Q: What does r²SCAN give for Ca$_4$Ni$_2$CuC$_5$ (C2/m, No. 12)?
A: The imaginary part of the interband dielectric function at 3 eV is 6.4 and the imaginary part of the interband dielectric function at 5 eV is 4.3.